## H2* → 2 H* on MeCp-precovered Ir(211) (2.2 MeCp nm⁻²), surface cell area 1.82 nm²
harmonic transition-state theory on r2SCAN+rVV10//rev-vdW-DF2 results
remark: the same calculation in rev-vdW-DF2 missed its lab check on clean surfaces' barriers; the barrier may be too high, as the path starts above the reactants' lowest state; the saddle is mainly another motion than the bond's breaking
300 °C reverse rate constant per site at unit coverages, log10(k/s⁻¹): -1.8
log10(sr) at 300 °C, with sr the reactive sticking coefficient without blocking by the layer: -4.2

## H2O2* → 2 OH* on Cl-precovered Mo(110) (8.9 Cl/nm²), surface cell area 1.12 nm²
harmonic transition-state theory on optB88-vdW//rev-vdW-DF2 results
remark: the same calculation in rev-vdW-DF2 missed its lab check on clean surfaces' barriers; the layer rearranges into a higher form than its reference, and a lower one may exist; the barrier may be too high, as the path starts above the reactants' lowest state; the saddle is mainly another motion than the bond's breaking
300 °C reverse rate constant per site at unit coverages, log10(k/s⁻¹): -34.1

## elementary step SiH3SiH* → SiH3* + SiH* over (Ni,Si)-terminated NiSi(010) indexed with b < a < c
harmonic transition-state theory on RPBE//rev-vdW-DF2 results
remark: a pose with a barely broken bond is lower; the saddle has no imaginary mode on a rigid slab; the saddle is mainly another motion than the bond's breaking
300 °C reverse rate constant per site at unit coverages, log10(k/s⁻¹): 7.7

## reaction Ru(EtCp)2* + O* → Ru(cyclo[C(CHCH3)CHCHCHCH])(EtCp)* + OH* on Ru(0001)
harmonic transition-state theory on RPBE//rev-vdW-DF2 results
remark: an adsorbate's ring lies on the surface, and has nearly left its metal; no saddle, and the path may rise further
300 °C reverse rate constant per site at unit coverages, log10(k/s⁻¹): -2.3

## loss of one O atom from adsorbed O3 to the Rh(211) surface, leaving O2* and O*, at an oxygen precoverage of 7.5 atoms per nm², surface cell area 1.07 nm²
harmonic transition-state theory on optB88-vdW//rev-vdW-DF2 results
remark: the same calculation in rev-vdW-DF2 missed its lab check on clean surfaces' barriers; an adsorbed state may be short-lived; the layer rearranges into a higher form than its reference, and a lower one may exist; no saddle, as the path falls straight to the products
300 °C reverse rate constant per site at unit coverages, log10(k/s⁻¹): -3.4